Computed values

| Compound | Symmetry | System | Functional | Remark | Result |
|---|---|---|---|---|---|
| beta-Ga2O3 | C2/m | Cu on Ga's site, charge +1, spin 3/2, on the Ga site with 6 O at a mean 2.00 Å, about Cs symmetry, nucleus: Ga with 4 O at 1.81 to 1.93 Å, 3.48 Å from the atom with the most spin, mean of 2 alike | PBEsol on HSE06 geometries | not a gapped ground state in this method | ⁶⁹Ga quadrupolar coupling constant CQ 30.9 MHz; net unpaired spin inside the atomic Voronoi polyhedron 0.000 electrons |
| wurtzite GaN | P63mc | Ti on Ga's site, charge 0, spin 1/2, about Cs symmetry, nucleus: Ga with 4 N at 1.94 to 1.96 Å, 3.23 Å from the atom with the most spin, mean of 2 alike | HSE06 | the sign means little, as η is near 1 | ⁶⁹Ga quadrupolar coupling constant CQ 2.93 MHz; EFG asymmetry parameter η 0.99 |
| ZnGaInO4 | P2/m | F at an interstitial site (F_i), Ga and Zn ordered in rows, charge 0, spin 1/2, about Cs symmetry, nucleus: Ga with 4 O at 1.81 to 1.86 Å, 1.81 Å from the atom with the most spin | PBEsol on HSE06 geometries | - | ⁶⁹Ga quadrupolar coupling constant CQ 17.9 MHz; net unpaired spin inside the atomic Voronoi polyhedron -0.004 electrons |